DFT results

Crystal; Case; Theory; Remark; Calculated Ē(lowest majority-spin Mn d gap level) − E_VBM [eV]; Calculated bottom of the lowest majority-spin Mn d level in the gap (above the valence band edge) [eV]; Calculated upper edge of the lowest majority-spin Mn d gap state, relative to the VBM [eV]; Filling of the lowest majority-spin Mn d level in the gap [%]; Share on Mn of the lowest majority-spin Mn d level in the gap [%]
heavily Mn-doped 4H-SiC (P6_3mc) with 2.78% substitution on the Si sublattice (1.3×10²¹ cm⁻³); periodically repeated neutral dopants, k site coordinated by 4 C, r2SCAN lattice constants of the pristine host, site symmetry 3m, no SOC; TASK on r2SCAN geometries; "not checked against measurements; another form is close in energy, and other methods may prefer it"; 1.23; 0.78; 1.64; 52; 46